Calculated properties

r²SCAN gives AuBePd in P4/mmm, no. 123 a formation energy of -0.33 eV/atom.
r2SCAN with spin-orbit coupling gives PdTl2 in I4/mcm, no. 140 a band gap by r2SCAN with spin-orbit coupling of 0.00 eV and a topological band gap by r2SCAN of 0.00 eV.
r2SCAN+rVV10 gives PdSeBr2 in P-1 a density of 5.64 g/cm³, an energy above competing phases of 8 meV/atom and a cohesive energy of 2.87 eV/atom.
GGA-PBE predicts that Al3Li2Ni in P3m1, no. 156 has a formation energy of -0.26 eV/atom.